Simulation summary

1. BaCo4Sb2O12 (space group No. 87): r2SCAN+U shifted to the HSE06 gap direct absorption onset at α = 1 μm⁻¹ 3.79 eV, theoretical absorption onset relative to the band gap 0.06 eV, direct absorption onset at α = 10 μm⁻¹ 4.29 eV, α_dir(589 nm) 0.00 per μm, ideal solar cell efficiency for a 0.5 μm thick absorber with direct absorption only 0.3 %